orthorhombic La$_{2}$YMnS$_{5}$ (Cmc2$_{1}$)
functional: r²SCAN
magnetic moment per atom: 0.0 Bohr magnetons per atom

orthorhombic K$_{2}$BeS$_{2}$ (Ibam)
functional: r2SCAN shifted to the HSE06 gap
long-wavelength limit of the optical refractive index n$_{∞}$: 1.91
high-frequency dielectric constant ε$_{∞}$: 3.65
refractive index at a wavelength of 589 nm: 1.96
long-wavelength Δn: 0.048
birefringence Δn at 589 nm: 0.052
Abbe number V$_{d}$: 24